Computed values

Q: What does PET-OMat-S (machine-learned potential) give for ZrMgN2 (R-3m) (biaxially strained by -1% in the (0001) plane)?
A: The V/N is 11.4 Å3/atom.

Task: estimate the WC result for InGa4PAs4 (R3m).
Answer: V/N 23.8 Å3/atom